When LaY2ScSe6 (R3) is calculated with r2SCAN+rVV10 and r2SCAN, the electron Frohlich coupling is 2.23, the electron polaron binding is 67 meV, the electron polaron mass is 2.0 m_e, the hole Frohlich coupling is 1.59, the hole polaron binding is 48 meV and the hole polaron mass is 0.85 m_e.
When pseudowollastonite-type O3SiSr is calculated with r2SCAN, the electron Frohlich coupling is 2.76, the electron polaron binding is 154 meV, the electron polaron mass is 0.83 m_e, the hole Frohlich coupling is 13.5 and the mean longitudinal polar phonon is 54 meV.
We ran r2SCAN on hexagonal Al2CaO4 and found that its electron Frohlich coupling is 2.70, its electron polaron binding is 163 meV, its electron polaron mass is 0.77 m_e, its hole Frohlich coupling is 7.38 and its mean longitudinal polar phonon is 58 meV.
We ran r2SCAN on tetragonal KN3 (I4/mcm) and found that its electron Frohlich coupling is 5.26, its electron polaron binding is 177 meV, its electron polaron mass is 5.7 m_e, its hole Frohlich coupling is 6.83 and its mean longitudinal polar phonon is 31 meV.
When BiBrCdS2 (C2/m) is calculated with r2SCAN, the electron Frohlich coupling is 1.93, the electron polaron binding is 45 meV, the hole Frohlich coupling is 2.57, the hole polaron binding is 61 meV, the hole polaron mass is 1.7 m_e and the mean longitudinal polar phonon is 23 meV.
When O5PV (P4/n) is calculated with r2SCAN+rVV10 and r2SCAN, the electron Frohlich coupling is 3.40, the electron polaron binding is 322 meV, the electron polaron mass is 6.8 m_e, the hole Frohlich coupling is 2.93, the hole polaron binding is 274 meV and the hole polaron mass is 4.3 m_e.
We ran r2SCAN on Ba2Hf3O8 (C2/m) and found that its electron Frohlich coupling is 2.87, its electron polaron binding is 189 meV, its electron polaron mass is 1.5 m_e and its mean longitudinal polar phonon is 63 meV.
When InPS4 (I-4) is calculated with r2SCAN, the electron Frohlich coupling is 1.16, the electron polaron binding is 34 meV, the electron polaron mass is 0.53 m_e, the hole Frohlich coupling is 1.70, the hole polaron binding is 50 meV and the hole polaron mass is 1.3 m_e.
We ran r2SCAN on BaLaNO (Pca21) and found that its electron Frohlich coupling is 1.48, its electron polaron binding is 83 meV, its electron polaron mass is 0.60 m_e, its hole Frohlich coupling is 2.99, its hole polaron binding is 171 meV and its hole polaron mass is 3.5 m_e.
We ran r2SCAN on Pb3V2O8 (P21/c) and found that its electron Frohlich coupling is 6.18 and its mean longitudinal polar phonon is 34 meV.
When Nb2O9Sr4 (P63/m) is calculated with r2SCAN, the electron Frohlich coupling is 6.29 and the mean longitudinal polar phonon is 49 meV.
When GaLa2O7Sb (Imma) is calculated with r2SCAN, the electron Frohlich coupling is 1.73, the electron polaron binding is 106 meV, the electron polaron mass is 0.51 m_e and the mean longitudinal polar phonon is 60 meV.
When HKNO2P (R-3) is calculated with r2SCAN, the electron Frohlich coupling is 3.25, the electron polaron binding is 143 meV, the electron polaron mass is 1.0 m_e and the mean longitudinal polar phonon is 42 meV.
When double perovskite Ca2MgO6W is calculated with r2SCAN, the electron Frohlich coupling is 3.47, the electron polaron binding is 278 meV, the electron polaron mass is 3.8 m_e and the mean longitudinal polar phonon is 76 meV.
We ran r2SCAN+rVV10 and r2SCAN on BaHgS2 (Pmc21) and found that its electron Frohlich coupling is 1.47, its electron polaron binding is 36 meV, its electron polaron mass is 0.50 m_e, its hole Frohlich coupling is 2.86, its hole polaron binding is 71 meV and its hole polaron mass is 2.4 m_e.
We ran r2SCAN on AsBeCsO4 (Pna21) and found that its electron Frohlich coupling is 2.78, its electron polaron binding is 141 meV, its electron polaron mass is 0.86 m_e, its hole Frohlich coupling is 8.07 and its mean longitudinal polar phonon is 49 meV.
We ran r2SCAN on CaF8Zn3 (Cm) and found that its electron Frohlich coupling is 3.90, its electron polaron binding is 200 meV, its electron polaron mass is 1.3 m_e and its mean longitudinal polar phonon is 48 meV.
When AlSiSe3 (P-31m) is calculated with r2SCAN+rVV10 and r2SCAN, the electron Frohlich coupling is 0.403, the electron polaron binding is 15 meV, the electron polaron mass is 0.19 m_e, the hole Frohlich coupling is 1.07, the hole polaron binding is 41 meV and the hole polaron mass is 1.3 m_e.
We ran r2SCAN on MgS5Sr2Zr (Cmc21) and found that its electron Frohlich coupling is 2.73, its electron polaron binding is 90 meV, its electron polaron mass is 1.6 m_e, its hole Frohlich coupling is 2.75, its hole polaron binding is 92 meV and its hole polaron mass is 1.6 m_e.
We ran r2SCAN on H4K2Mg (I4/mmm) and found that its electron Frohlich coupling is 1.53, its electron polaron binding is 178 meV, its electron polaron mass is 0.64 m_e and its mean longitudinal polar phonon is 114 meV.
When S3Sn2Tl2 (C2/c) is calculated with r2SCAN+rVV10 and r2SCAN, the electron Frohlich coupling is 1.31, the electron polaron binding is 25 meV, the electron polaron mass is 0.43 m_e, the hole Frohlich coupling is 2.24, the hole polaron binding is 46 meV and the mean longitudinal polar phonon is 19 meV.
We ran r2SCAN on Li2S3Sn (C2/c) and found that its electron Frohlich coupling is 2.18, its electron polaron binding is 95 meV, its electron polaron mass is 1.6 m_e and its mean longitudinal polar phonon is 43 meV.
When CuO2Rb3 (P21/c) is calculated with r2SCAN, the electron Frohlich coupling is 3.84, the electron polaron binding is 108 meV, the electron polaron mass is 1.8 m_e and the mean longitudinal polar phonon is 27 meV.
We ran r2SCAN on AlAsFNaO4 (C2/c) and found that its electron Frohlich coupling is 2.35, its electron polaron binding is 172 meV, its electron polaron mass is 0.77 m_e, its hole Frohlich coupling is 5.92 and its mean longitudinal polar phonon is 71 meV.